Computed values

HfTa2O7 (hafnium tantalum oxide) (space group Pnna) was studied in r²SCAN+rVV10, where its theoretical E_gap equals 3.4 eV. Ba3Nb2Mo2O12 (barium niobium molybdenum oxide) (space group R-3m) was studied in DFT-PBEsol, where its B_0 equals 197 GPa. PdTiO4 (palladium titanium oxide) (space group Cmmm) was studied in r²SCANh, where its V/N equals 10 A^3/atom. Within DFT (r2SCAN), the (100) surface of Co2Rh (space group Fd-3m) is found to have a workfunction of 4.4 eV.